Simulation summary

## a-Sn₀.₇₃W₀.₁₄Zn₀.₁₃Ox
DFT (r2SCAN) results
remark: a learned potential made the glass
static dielectric constant: 13.460